Computed values

| Formula | Case | Method | Remark | Gibbs free energy of activation ΔG‡ at 25 °C for the greatest climb from the reactants or any previously reached minimum [kJ mol⁻¹] |
|---|---|---|---|---|
| the aqueous cleavage of the Si-O bond of Si(OH)F2-OSiH3 (a cluster model of SiO2) by HF | 3 further explicit waters, etchant at 1 mol/L, an alternative to the lowest path found, associative path | LC-ωPBE-D3(BJ)/SMD//B3LYP-D4 | this method missed its lab check | 39.7 |